We ran DFT (PBEsol) on orthorhombic indium vanadium oxide (InVO₃) (space group Pnma, orthorhombic) and found that its density of states within about 0.4 eV of the Fermi level is 0.490 states/eV per atom, its spin polarisation near the Fermi level is 93.30 % and its largest spin moment on one atom is 1.421 μB.
When orthorhombic scandium titanium nitride (ScTi₂N₃) (space group Immm, orthorhombic) is calculated with DFT (PBE), the density of states within about 0.4 eV of the Fermi level is 0.358 states/eV per atom, the Drude plasma energy (mean over directions) is 5.976 eV, the resistivity times mean free path, ρλ (mean over directions) is 8.867 10⁻¹⁶ Ω m² and the energy of mixing from TiN and ScN in the Fm-3m structure is 12.31 meV/atom.
When a neutral Ge-on-Si antisite (site 2 of 2) in GeSi3O8 (space group Immm) (48-atom cell, from the pure elements) is calculated with MACE-MPA-0+D3(BJ) (machine-learned potential), the formation energy is 3.18 eV.
We ran GLLB-SC on the (0 1 0) face of orthorhombic scandium indium nitride (Sc₂InN₃) (space group Immm, orthorhombic) (9.1 Å film) and found that its calculated band gap is 2.86 eV.
When a neutral vacant Pb site (VPb) in trigonal silver lead oxide (Ag₅Pb₂O₆) (space group P3̄1m, trigonal) (26-atom cell, from the pure elements) is calculated with r2SCAN meta-GGA, the formation energy is 5.93 eV.
We ran r2SCAN meta-GGA on the monoclinic Al1 As1 In2 P2(0 1 0) surface (space group Cm, monoclinic) (8.2 Å film) and found that its mean distance to the nearest neighbour is 2.425 Å, its distance between the film's outermost nuclei is 6.855 Å and its shortest distance between two atoms is 2.316 Å.
We ran DFT (PBEsol) on the (0 0 1) face of orthorhombic MnAs (manganese arsenide) (space group Pnma, orthorhombic) (8.9 Å film) and found that its net magnetic moment is 1.02 μB per atom.
When the (11-20) surface of BiSb (space group R3m) (8.8 Å film) is calculated with DFT-LDA, the mean distance to the nearest neighbour is 2.961 Å, the distance between the film's outermost nuclei is 6.996 Å and the shortest distance between two atoms is 2.956 Å.
When Sn3O4 (space group P42/mbc) is calculated with DFT (PBEsol), the volume is 16.6 Å³ per atom.
We ran DFT (PBE) on C substituting for P in pyrite-type SiP2 (space group Pa-3) (1 in 16) and found that its density of states within about 0.4 eV of the Fermi level is 0.172 states/eV per atom.
When a substitutional Hf impurity at the Ti site (HfTi) in Ruddlesden–Popper Sr₃Ti₂O₇ (space group I4/mmm, tetragonal) (1 in 4) is calculated with DFT (PBEsol), the calculated widest gap near the Fermi level is 1.972 eV and the calculated gap between filled and empty levels is 1.972 eV. Experiment gives undoped Sr3Ti2O7 (layered perovskite, I4/mmm) a band gap of 3.2 eV.
We ran PBE+D3(BJ) on an atomically thin sheet of rhombohedral Bi1 Sb1 Se1 Te2 (space group R3m, rhombohedral) (1 layer) and found that its cleavage energy is 0.47 J/m².
We ran DFT (PBE) on a (010)-oriented slab of titanium platinum silicide (TiPtSi₂) (about 13 Å thick (on the ordered crystal's own axes), with Ir for the outermost Pt) and found that its work function is 4.72 eV.
When trigonal C1 N2 Zr3 (space group P3̄m1, trigonal) is calculated with DFT (PBEsol), the volume is 12.1 Å³ per atom.
We ran DFT (PBEsol) on the (1 1 0) face of monoclinic ruthenium cobalt silicide (RuCoSi₄) (space group C2/m, monoclinic) (10.7 Å film) and found that its work function is 4.82 eV.
We ran DFT (PBEsol) on a substitutional Cd impurity at the Bi site (CdBi) in CuAu-type NaBi (1 in 16) and found that its density of states within about 0.4 eV of the Fermi level is 0.385 states/eV per atom.